Calculated properties

According to HISS, a Ge atom occupying a Sb lattice site (GeSb) (site 1 of 3) in Ba$_{2}$AgZn$_{3}$Sb$_{4}$ (C222) (1 of 12 replaced) (remark: doubtful) has an average DOS within approximately ±0.4 eV of the Fermi level of 0.161 states/eV per atom.
According to DFT-PBEsol, a neutral Ag-site vacancy (VAg) in AgCu$_{9}$ (Cmmm) (periodic cell with 50 atoms) has an average DOS within approximately ±0.4 eV of the Fermi level of 0.291 states/eV per atom.
According to DFT (LDA), a neutral In self-interstitial (In$_{i}$) in In$_{3}$Se$_{2}$S$_{2}$ (R3m) (periodic cell with 28 atoms) has an average DOS within approximately ±0.4 eV of the Fermi level of 0.200 states/eV per atom.
At the DFT-HSE06 level, an O atom occupying a C lattice site (OC) (next to 6 Zr) in ZrTaCSn (P-3m1) (1 of 8 replaced) shows an average DOS within approximately ±0.4 eV of the Fermi level of 0.335 states/eV per atom.